reaction Sc(Me-amd)Cp2* → ScCp2* + Me-amd* on Sc/Si-terminated ScSi(010) (axes c < a < b), Me-amd: N,N'-dimethylacetamidinate / harmonic transition-state theory on RPBE//rev-vdW-DF2 / log₁₀(k_−1/s⁻¹), reverse step, per site with θ = 1 for each reacting adsorbate, T = 300 °C: -0.2 / base-10 logarithm of the reactive sticking coefficient at 300 °C: -13.5
tellurantimony (antimony tritelluride), point defect Feᵢ / r²SCAN+rVV10 / Bader charge of the Fe atom in charge state +2: 0.70 e / Bader charge of the Fe atom in charge state +1: 0.59 e / Bader charge of the Fe atom in charge state 0: 0.35 e